GdAuBi [F-43m] was studied in r²SCAN, where its formation energy equals -0.69 eV/atom. Within r²SCAN+U, MgV3O4 [P4/mmm, no. 123] is found to have a volume of 9.9 Å³/atom. Within HSE06, LiLaTeF2 [R3m] is found to have a theoretical least direct gap of 3.62 eV and a density of 5.47 g/cm³. Within r²SCAN, GdNiAs [P63/mmc] is found to have a volume of 18.6 Å³/atom. germanium(IV) oxide (GeO2) [P-3m1, no. 164] was studied in r²SCAN, where its formation energy equals -1.65 eV/atom. Experiment gives GeO2 (phase not stated) a formation enthalpy of -580 kJ/mol (298 K). Within an optimally tuned hybrid (PBE-based), Tl2HgO2 [C2/m, no. 12] is found to have a tuned share of exact exchange at short range of 15.6 % and a spread of the Wannier function that it's tuned on of 1.65 Å². Within r²SCAN, double perovskite Sr2CoFeO6 [Fm-3m, no. 225] is found to have a volume of 11.1 Å³/atom. Na2MnFeH6 [P-3m1] was studied in PBE, where its density equals 2.39 g/cm³ and its cohesive energy equals 2.56 eV/atom. Within r²SCAN+rVV10, silver thioaluminate (AgAlS2) [R-3m, no. 166] is found to have a density of 4.82 g/cm³, an energy above competing phases of 80 meV/atom and a cohesive energy of 4.08 eV/atom. Measurements on AgAlS2 (chalcopyrite, I-42d) find a density of 3.94 g/cm³. Ca2PoBr2 [R-3m, no. 166] was studied in rev-vdW-DF2, where its magnetic moment equals 0.00 μB/atom. Within r²SCAN+U+rVV10, CoIBr [P3m1, no. 156] is found to have a volume of 28.0 Å³/atom. Zn2Al2TaN5 [P2_1, no. 4] was studied in r²SCAN, where its magnetic moment equals 0.00 μB/atom.